First-principles data

rearranged form of bare β-Si3N4(0001), recoil ejection of N from the surface, N atom 0.46 Å below the topmost atom, with 3 N-Si bonds to the surface, recoil along the outward surface normal, 1.50 nm² cell, 0 K | r2SCAN molecular dynamics (remark: not checked against measurements) | outward kinetic energy left to the N once it has escaped (estimated after a recoil of 11.79 eV): 0.22 eV | outward kinetic energy left to the N once it has escaped (estimated after a recoil of 13.36 eV): 2.35 eV